r2SCAN meta-GGA predicts that MgCaNH (No. 5) has a mass per unit volume of 2.510 g cm⁻³, a ⟨d$_{NN}$⟩ of 2.180 Å, an a of 10.19 Å, a unit-cell parameter b of 6.432 Å, a length of lattice vector c of 6.411 Å and a conventional unit-cell parameter β of 90.60 degrees.

Measurements on Co2Si (Pnma) find a density of 7.28 g/cm³ (273 K). r2SCAN meta-GGA gives dicobalt silicide (No. 194) a mass per unit volume of 7.813 g cm⁻³, a ⟨d$_{NN}$⟩ of 2.287 Å, an a of 3.851 Å, a length of lattice vector c of 4.830 Å and an average distance from the Co site to its first coordination shell of 2.475 Å.

DFT (PBE) gives SnTiSi$_{2}$O$_{8}$ (No. 143) (P3 order with 88% unlike pairs) a mass per unit volume of 2.332 g cm⁻³, a ⟨d$_{NN}$⟩ of 1.677 Å, an a of 5.565 Å and a length of lattice vector c of 18.62 Å.

DFT (PBEsol) predicts that Hf2ZrSiO8 (Pmm2) has a mass per unit volume of 8.008 g cm⁻³, a ⟨d$_{NN}$⟩ of 1.978 Å, an a of 3.452 Å, a unit-cell parameter b of 3.468 Å, a length of lattice vector c of 10.47 Å and a ⟨d⟩ from the Si site to its 4 NNs of 1.906 Å.